First-principles data

| Crystal | System | Method | Remark | Result |
|---|---|---|---|---|
| reaction AlH(Me-amd)* → Al(Me-amd)* + H* on Al/Ru-terminated RuAl(110) | Me-amd: N,N'-dimethylacetamidinate | harmonic transition-state theory on r2SCAN+rVV10//rev-vdW-DF2 | the same calculation in rev-vdW-DF2 missed its lab check on barriers; the slab's lower magnetic state isn't used | log10 of the rate constant of the forward reaction in s⁻¹ at 200 °C 11.6; log10 of the rate constant of the forward reaction in s⁻¹ at 300 °C 11.9; log10 of the rate constant of the forward reaction in s⁻¹ at 400 °C 12.2 |
| centrosymmetric orthorhombic (Pbcn) HfO₂ with Ga dopants on 9.38% and V dopants on 9.38% of the metal sites | 0 GPa, Hf₂₆Ga₃V₃O₆₄ quasirandom supercell, single configuration | HSE06 on r2SCAN+rVV10 geometries | not checked against measurements | energy relative to the polar orthorhombic Pca2_1 phase -42.6 meV per formula unit |
| gaseous Mg(SiMe3)Cl | name: chloro(trimethylsilyl)magnesium | G0W0@ωB97X-D3(BJ)//ωB97X-D3(BJ) | - | ionisation energy of occupied level 1, counted from the highest, degenerate levels grouped 8.7 eV |
| substitutional Al on the Ta site in amorphous Ta₅₀C₂₅N₂₅ | averaged over sites | RPBE on r2SCAN geometries | not checked against measurements; a learned potential made the glass; only 1 site gave a value; sites were chosen for an easy hop of the host's atom | energy gained on bringing a Ta vacancy from far away to a neighbouring site 0.23 eV |